Gd2S2Te (I4/mmm) / PBEsol+SOC / largest local spin magnetic moment μ_spin: 6.722 μB / maximum magnitude of the site-projected orbital moment: 0.056 μB
UGeO4 (I4_1/amd, tetragonal) / HSE / largest local spin magnetic moment μ_spin: 1.684 μB
ZnCrSi4O10 (P4/ncc, tetragonal) / HISS / largest local spin magnetic moment μ_spin: 3.351 μB
CaRuO4 (I41/a) / HSE (remark: not the ground state) / largest local spin magnetic moment μ_spin: 1.152 μB